Calculated properties

According to r²SCAN, zirconium incorporated on the scandium sublattice in trigonal ScAu2AgGa2 in P-3m1 (1 in every 6 substituted) has a lattice parameter a of 4.451 Å, a unit cell dimension c of 6.188 Å, an average bond length at the dopant site (14 nearest neighbors) of 3.015 Å and a change in average atomic volume of 0.097 %.

At the r²SCAN level, Na2PtTe2 in Cmc21 shows a lattice parameter a of 3.940 Å, a cell length b of 11.49 Å and a unit cell dimension c of 12.13 Å.